Computed values

Task: estimate the MACE-MPA-0 (machine-learned potential) result for monoclinic NaBiTi₂O₆ (C2/m).
Answer: ΔE relative to P4/mmm -43.46 meV per atom